DFT results

According to HSE06+D3(BJ), 1T-TaSe2 (P-3m1) ([1-100] axis strained uniaxially by +1%) (remark: without LO-TO splitting) has a maximum zone-center phonon frequency (no LO-TO splitting) of 287 cm⁻¹.